Crystal, Space group, Functional, Volume [Å³/atom]
hexagonal strontium nickelate, "P6_3mc, no. 186", DFT-PBEsol, 12